DFT results

MoRh2Al8 [Immm] by r²SCAN → g(EF) 0.15 per eV per atom
Ca5FeSi6O18 [P-1] by r²SCAN+U shifted to the HSE06 gap → refractive index in the long-wavelength limit 1.66, optical permittivity ε_opt 2.76, index of refraction at 589 nm 1.68, optical birefringence (λ → ∞) 0.013, optical anisotropy Δn (589 nm) 0.013, Abbe no. 59